{"compound": "LiAs", "space_group": "P21/c", "method": "r2SCAN meta-GGA", "mean Bader effective charge Q_B of Li [e]": 0.88, "mean Bader effective charge Q_B of As [e]": -0.88}
{"compound": "SrRu4As12", "space_group": "Im-3, no. 204", "method": "r2SCAN meta-GGA", "mean Bader effective charge Q_B of Sr [e]": 1.45, "mean Bader effective charge Q_B of Ru [e]": -0.07, "mean Bader effective charge Q_B of As [e]": -0.10}
{"compound": "La2ZnNiO6", "space_group": "R-3", "method": "r²SCAN+U", "mean Bader effective charge Q_B of La [e]": 2.16, "mean Bader effective charge Q_B of Zn [e]": 1.42, "mean Bader effective charge Q_B of Ni [e]": 1.52, "mean Bader effective charge Q_B of O [e]": -1.21}
{"compound": "Tl3ZrBr6", "space_group": "P21/c", "method": "r²SCAN+rVV10", "mean Bader effective charge Q_B of Tl [e]": 0.69, "mean Bader effective charge Q_B of Zr [e]": 1.92, "mean Bader effective charge Q_B of Br [e]": -0.67}